| compound | case | theory | median vg (heat carriers, highest-κ direction) [km/s] | median lifetime of heat-carrying phonons along the direction of highest thermal conductivity [ps] |
|---|---|---|---|---|
| O3-type CoNaO2 | temperature: 300 K | r²SCAN+U | 3.5 | 9.3 |